First-principles data

compound  symmetry  method  remark  ΔH_mix relative to KLaSn2O6 (P4/mmm) and KLaZr2O6 (P4/mmm) [meV atom⁻¹]
K2La2ZrSn3O12  I4mm  PBE0+D3(BJ)-ATM  doubtful: it includes the strain energy of another functional's geometry  -11.23
K2La2Zr3SnO12  I4mm, No. 107  AM05  doubtful: it includes the strain energy of another functional's geometry  -9.236